Relaxed structures from a DFT study of ZnEt2 adsorbed on bare tetragonal SrTiO3(001), SrO-ended

They can include metastable forms and reference structures, such as a clean host or a free molecule. Learned potentials proposed many of the starting structures, and made any amorphous part.

A slab (C4H10O56Sr24Ti16Zn), relaxed in r2SCAN+rVV10 with the first 40 atoms held:
111
Lattice="11.0046 0 0 0 11.0046 0 0 0 32" pbc="T T F"
O 5.495 0.001 5
O 10.998 0.001 5
O 2.754 2.752 5
O 8.257 2.752 5
O 5.495 5.503 5
O 10.998 5.503 5
O 2.754 8.255 5
O 8.257 8.255 5
Sr 2.751 0.003 5.193
Sr 8.253 0.003 5.193
Sr 5.499 2.754 5.193
Sr 11.001 2.754 5.193
Sr 2.751 5.505 5.193
Sr 8.253 5.505 5.193
Sr 5.499 8.256 5.193
Sr 11.001 8.256 5.193
Ti 5.501 0.002 6.918
Ti 11.003 0.002 6.918
Ti 2.749 2.753 6.918
Ti 8.252 2.753 6.918
Ti 5.501 5.505 6.918
Ti 11.003 5.505 6.918
Ti 2.749 8.256 6.918
Ti 8.252 8.256 6.918
O 4.061 1.313 6.957
O 9.564 1.313 6.957
O 1.31 1.441 6.95
O 6.812 1.441 6.95
O 4.188 4.064 6.958
O 9.69 4.064 6.958
O 1.437 4.192 6.951
O 6.939 4.192 6.951
O 4.061 6.816 6.957
O 9.564 6.816 6.957
O 1.31 6.943 6.95
O 6.812 6.943 6.95
O 4.188 9.567 6.958
O 9.69 9.567 6.958
O 1.437 9.694 6.951
O 6.939 9.694 6.951
Sr 2.774 0.003 8.921
O 5.507 0.001 8.912
O 2.735 2.742 8.914
O 8.258 2.74 8.911
Sr 5.497 2.754 8.917
Sr 10.998 2.778 8.922
O 0.006 5.505 8.911
Sr 2.75 5.502 8.918
O 5.505 5.503 8.904
Sr 8.248 5.509 8.921
Sr 11 8.225 8.926
O 2.729 8.266 8.913
Sr 5.506 8.256 8.92
O 8.267 8.276 8.921
Sr 8.22 11.001 8.928
O 11.001 10.996 8.956
O 4.195 6.941 10.842
Ti 5.49 -0.001 10.92
O 1.431 1.304 10.9
O 6.933 1.319 10.879
O 4.183 1.438 10.869
O 9.693 1.434 10.912
Ti 2.743 2.75 10.921
Ti 8.241 2.756 10.915
O 1.305 4.057 10.877
O 6.808 4.068 10.851
O 4.058 4.19 10.866
O 9.564 4.191 10.861
Ti 5.498 5.505 10.902
Ti 10.997 5.496 10.918
O 1.44 6.81 10.882
O 6.942 6.816 10.87
O 9.693 6.941 10.876
Ti 2.751 8.247 10.915
Ti 8.251 8.255 10.943
O 1.305 9.568 10.931
O 6.814 9.569 10.886
O 4.059 9.696 10.865
Ti 10.995 11.001 10.863
O 9.577 9.706 10.951
Sr 5.489 2.765 12.644
Sr 2.759 5.497 12.648
Sr 8.188 0.028 12.686
Sr 10.991 2.756 12.66
Sr 8.238 5.496 12.653
Sr 0.022 8.187 12.684
Sr 5.489 8.242 12.653
Sr 2.748 10.996 12.659
O 5.486 0.005 12.825
O 2.762 2.76 12.829
O 8.221 2.808 12.811
O 5.494 5.501 12.817
O 11.001 5.492 12.825
O 2.816 8.213 12.813
O 8.236 8.225 12.836
O 0.054 0.069 12.937
Zn 10.582 10.584 14.775
H 8.659 1.445 14.881
H 1.504 8.727 14.854
H 7.362 10.178 15.148
H 10.319 7.324 15.18
C 9.019 0.609 15.502
C 0.669 9.058 15.491
C 10.871 7.839 15.979
C 7.835 10.745 15.962
H 7.034 0.321 16.433
H 9.427 1.11 16.39
H 0.495 7.075 16.45
H 1.171 9.493 16.366
H 10.115 8.133 16.709
H 8.162 9.993 16.683

A slab (C4H10O56Sr24Ti16Zn), relaxed in r2SCAN+rVV10 with the first 40 atoms held:
111
Lattice="11.0046 0 0 0 11.0046 0 0 0 32" pbc="T T F"
O 5.495 0.001 5
O 10.998 0.001 5
O 2.754 2.752 5
O 8.257 2.752 5
O 5.495 5.503 5
O 10.998 5.503 5
O 2.754 8.255 5
O 8.257 8.255 5
Sr 2.751 0.003 5.193
Sr 8.253 0.003 5.193
Sr 5.499 2.754 5.193
Sr 11.001 2.754 5.193
Sr 2.751 5.505 5.193
Sr 8.253 5.505 5.193
Sr 5.499 8.256 5.193
Sr 11.001 8.256 5.193
Ti 5.501 0.002 6.918
Ti 11.003 0.002 6.918
Ti 2.749 2.753 6.918
Ti 8.252 2.753 6.918
Ti 5.501 5.505 6.918
Ti 11.003 5.505 6.918
Ti 2.749 8.256 6.918
Ti 8.252 8.256 6.918
O 4.061 1.313 6.957
O 9.564 1.313 6.957
O 1.31 1.441 6.95
O 6.812 1.441 6.95
O 4.188 4.064 6.958
O 9.69 4.064 6.958
O 1.437 4.192 6.951
O 6.939 4.192 6.951
O 4.061 6.816 6.957
O 9.564 6.816 6.957
O 1.31 6.943 6.95
O 6.812 6.943 6.95
O 4.188 9.567 6.958
O 9.69 9.567 6.958
O 1.437 9.694 6.951
O 6.939 9.694 6.951
O 0.003 0.001 8.908
Sr 2.743 0.005 8.919
O 5.505 0.002 8.908
Sr 8.258 0 8.919
Sr 5.502 2.728 8.918
Sr 0.002 2.756 8.921
O 2.754 2.767 8.917
O 8.24 2.764 8.914
O 0.002 5.504 8.917
Sr 2.715 5.502 8.928
O 5.505 5.504 8.948
Sr 8.287 5.507 8.928
O 2.752 8.242 8.914
O 8.238 8.239 8.917
Sr 5.499 8.281 8.918
Sr 10.999 8.253 8.922
Ti 5.501 0.002 10.904
Ti 11.003 0.002 10.908
O 1.447 1.304 10.871
O 6.945 1.305 10.868
O 4.2 1.449 10.864
O 9.703 1.449 10.858
Ti 2.747 2.756 10.928
Ti 8.259 2.752 10.919
O 1.302 4.053 10.891
O 6.797 4.059 10.912
O 4.062 4.207 10.914
O 9.553 4.2 10.887
Ti 5.501 5.504 10.852
Ti 11.003 5.504 10.945
O 1.447 6.807 10.893
O 6.938 6.8 10.92
O 4.203 6.947 10.908
O 9.698 6.954 10.887
Ti 2.741 8.256 10.918
Ti 8.254 8.252 10.928
O 1.297 9.558 10.862
O 6.801 9.558 10.868
O 4.056 9.702 10.862
O 9.553 9.703 10.866
Sr 2.746 0.001 12.647
Sr 8.258 0.003 12.648
Sr 5.511 2.706 12.643
Sr 5.487 8.301 12.643
Sr 11.001 2.742 12.662
Sr 2.76 5.521 12.705
Sr 8.244 5.488 12.705
Sr 11.003 8.265 12.662
O 5.497 0.001 12.823
O 10.999 0.001 12.822
O 2.756 2.717 12.83
O 8.269 2.705 12.819
O 10.999 5.503 12.836
O 2.738 8.303 12.819
O 8.252 8.291 12.83
O 5.497 5.503 12.91
Zn 5.498 5.504 14.875
H 2.625 4.156 15.027
H 7.819 4.221 14.969
H 3.175 6.787 14.969
H 8.376 6.85 15.029
C 7.299 4.975 15.583
C 3.696 6.034 15.583
C 2.772 4.836 15.879
C 8.225 6.171 15.881
H 1.776 5.136 16.227
H 9.22 5.869 16.231
H 7.125 4.446 16.526
H 3.868 6.563 16.527
H 3.206 4.205 16.66
H 7.791 6.803 16.66

A slab (C4H10O56Sr24Ti16Zn), relaxed in r2SCAN+rVV10 with the first 40 atoms held:
111
Lattice="11.0046 0 0 0 11.0046 0 0 0 32" pbc="T T F"
O 5.495 0.001 5
O 10.998 0.001 5
O 2.754 2.752 5
O 8.257 2.752 5
O 5.495 5.503 5
O 10.998 5.503 5
O 2.754 8.255 5
O 8.257 8.255 5
Sr 2.751 0.003 5.193
Sr 8.253 0.003 5.193
Sr 5.499 2.754 5.193
Sr 11.001 2.754 5.193
Sr 2.751 5.505 5.193
Sr 8.253 5.505 5.193
Sr 5.499 8.256 5.193
Sr 11.001 8.256 5.193
Ti 5.501 0.002 6.918
Ti 11.003 0.002 6.918
Ti 2.749 2.753 6.918
Ti 8.252 2.753 6.918
Ti 5.501 5.505 6.918
Ti 11.003 5.505 6.918
Ti 2.749 8.256 6.918
Ti 8.252 8.256 6.918
O 4.061 1.313 6.957
O 9.564 1.313 6.957
O 1.31 1.441 6.95
O 6.812 1.441 6.95
O 4.188 4.064 6.958
O 9.69 4.064 6.958
O 1.437 4.192 6.951
O 6.939 4.192 6.951
O 4.061 6.816 6.957
O 9.564 6.816 6.957
O 1.31 6.943 6.95
O 6.812 6.943 6.95
O 4.188 9.567 6.958
O 9.69 9.567 6.958
O 1.437 9.694 6.951
O 6.939 9.694 6.951
O 0.006 0.002 8.946
Sr 2.774 0.004 8.918
O 5.506 0.003 8.908
Sr 8.227 0.001 8.918
O 2.731 2.743 8.915
O 8.261 2.742 8.916
Sr 5.503 2.759 8.919
Sr 11 2.788 8.928
O 0.004 5.504 8.916
Sr 2.747 5.508 8.921
O 5.506 5.503 8.908
Sr 8.254 5.501 8.921
Sr 0.001 8.221 8.928
Sr 5.498 8.249 8.919
O 2.729 8.262 8.916
O 8.257 8.26 8.913
Ti 5.501 0.001 10.905
Ti 11.003 0.001 10.852
O 1.44 1.297 10.919
O 6.947 1.304 10.872
O 4.196 1.444 10.862
O 9.705 1.438 10.91
Ti 2.749 2.76 10.92
Ti 8.255 2.755 10.928
O 1.302 4.054 10.895
O 6.805 4.055 10.873
O 4.053 4.203 10.857
O 9.554 4.199 10.881
Ti 5.5 5.504 10.908
Ti 11.003 5.504 10.944
O 1.448 6.807 10.894
O 6.947 6.804 10.864
O 4.197 6.952 10.865
O 9.698 6.951 10.885
Ti 8.251 8.248 10.917
Ti 2.746 8.253 10.928
O 1.295 9.567 10.918
O 6.805 9.562 10.867
O 4.054 9.705 10.861
O 9.559 9.707 10.899
Sr 2.8 0.012 12.643
Sr 5.498 2.757 12.647
Sr 5.501 8.25 12.647
Sr 8.209 10.995 12.641
Sr 0.004 2.746 12.704
Sr 2.761 5.501 12.663
Sr 8.242 5.505 12.659
Sr 10.982 8.263 12.705
O 5.495 0 12.823
O 2.806 2.766 12.821
O 8.232 2.753 12.83
O 5.496 5.503 12.822
O 10.993 5.502 12.835
O 8.213 8.244 12.819
O 2.792 8.259 12.829
O 10.987 10.995 12.905
Zn 0.012 10.988 14.866
H 1.385 2.22 14.954
H 1.397 8.112 15.007
H 9.772 8.656 15.014
H 10.701 2.49 15.397
C 0.546 1.797 15.533
C 10.538 9.186 15.604
C 0.743 8.27 15.877
H 0.455 7.28 16.248
H 1.394 8.717 16.633
H 10.033 9.364 16.56
C 0.926 1.812 17.018
H 1.796 1.179 17.21
H 1.171 2.814 17.39
H 0.117 1.425 17.641

A slab (C4H10O56Sr24Ti16Zn), relaxed in r2SCAN+rVV10 with the first 40 atoms held:
111
Lattice="11.0046 0 0 0 11.0046 0 0 0 32" pbc="T T F"
O 5.495 0.001 5
O 10.998 0.001 5
O 2.754 2.752 5
O 8.257 2.752 5
O 5.495 5.503 5
O 10.998 5.503 5
O 2.754 8.255 5
O 8.257 8.255 5
Sr 2.751 0.003 5.193
Sr 8.253 0.003 5.193
Sr 5.499 2.754 5.193
Sr 11.001 2.754 5.193
Sr 2.751 5.505 5.193
Sr 8.253 5.505 5.193
Sr 5.499 8.256 5.193
Sr 11.001 8.256 5.193
Ti 5.501 0.002 6.918
Ti 11.003 0.002 6.918
Ti 2.749 2.753 6.918
Ti 8.252 2.753 6.918
Ti 5.501 5.505 6.918
Ti 11.003 5.505 6.918
Ti 2.749 8.256 6.918
Ti 8.252 8.256 6.918
O 4.061 1.313 6.957
O 9.564 1.313 6.957
O 1.31 1.441 6.95
O 6.812 1.441 6.95
O 4.188 4.064 6.958
O 9.69 4.064 6.958
O 1.437 4.192 6.951
O 6.939 4.192 6.951
O 4.061 6.816 6.957
O 9.564 6.816 6.957
O 1.31 6.943 6.95
O 6.812 6.943 6.95
O 4.188 9.567 6.958
O 9.69 9.567 6.958
O 1.437 9.694 6.951
O 6.939 9.694 6.951
Sr 2.78 0.007 8.929
O 5.507 0.004 8.912
Sr 8.224 -0.001 8.924
O 2.724 2.73 8.922
O 8.26 2.738 8.912
Sr -0.001 2.784 8.925
Sr 5.492 2.752 8.92
O 0.005 5.505 8.91
Sr 2.751 5.499 8.921
O 5.506 5.505 8.903
Sr 8.248 5.504 8.917
Sr 0.002 8.228 8.923
O 2.73 8.267 8.913
Sr 5.502 8.254 8.918
O 8.258 8.263 8.914
O 0.013 0.01 8.957
O 6.801 4.06 10.846
O 4.197 6.941 10.843
Ti 0.001 0.006 10.861
Ti 5.507 0.001 10.924
O 6.947 1.309 10.884
O 4.191 1.44 10.879
O 9.7 1.442 10.92
Ti 2.745 2.75 10.944
Ti 8.246 2.756 10.912
O 1.304 4.06 10.886
O 4.055 4.192 10.863
O 9.56 4.2 10.861
Ti -0.001 5.507 10.919
Ti 5.498 5.5 10.901
O 1.439 6.812 10.872
O 6.947 6.812 10.871
O 9.699 6.951 10.873
Ti 2.756 8.249 10.917
Ti 8.254 8.254 10.92
O 1.307 9.571 10.929
O 6.817 9.565 10.874
O 4.067 9.689 10.873
O 9.572 9.703 10.895
O 1.427 1.297 10.959
Sr 8.243 5.503 12.646
Sr 5.503 8.238 12.647
Sr 5.503 2.765 12.654
Sr 10.962 2.808 12.685
Sr 2.761 5.507 12.653
Sr 0 8.246 12.661
Sr 2.812 10.98 12.688
Sr 8.249 10.993 12.673
O 2.78 2.78 12.837
O 8.221 2.823 12.809
O 5.5 5.503 12.816
O 10.991 5.506 12.828
O 2.795 8.191 12.812
O 8.25 8.248 12.829
O 5.504 10.997 12.825
O 10.926 10.957 12.941
Zn 0.418 0.375 14.785
H 8.268 1.671 14.778
H 2.382 9.53 14.857
H 3.671 0.787 15.143
H 10.306 2.771 15.393
C 2.007 10.359 15.478
C 8.752 1.311 15.694
C 10.237 1.714 15.693
H 8.608 0.226 15.781
C 3.175 0.236 15.954
H 1.596 9.851 16.361
H 8.187 1.754 16.523
H 3.964 10.672 16.458
H 2.826 1.002 16.651
H 10.612 1.72 16.723
